freestanding (110)-oriented HfO₂ thin film 8 cation layers thick, cut from the ferroelectric orthorhombic Pca2_1 phase, polarization along c, fluorine substituted for oxygen 2:1 on both surfaces, 1 O replaced per surface per 36 Å² cell; r2SCAN+rVV10 (remark: not checked against measurements); polar displacement at the film centre normalised to bulk, projected on the bulk polarisation direction 91 %; magnitude of the in-plane cation–anion polar displacement at the film center 0.260 Å; out-of-plane polar displacement of cations relative to anions at the film centre (magnitude) 0.000 Å